Computed values

compound & system & method & length of the H...O contact with the closest acceptor toward which N-H is directed [Å] & nitrogen–oxygen distance from the donor to the closest acceptor that its N–H bond points towards [Å] & ∠N–H···O (nearest acceptor faced by N–H) [degrees] \\
\hline
tetragonal rutile tin dioxide & N substitutional on O next to the H interstitial, charge 0, Cs symmetry, atom: the defect's H, with 1 N as neighbours & r2SCAN & 2.15 & 3.16 & 168 \\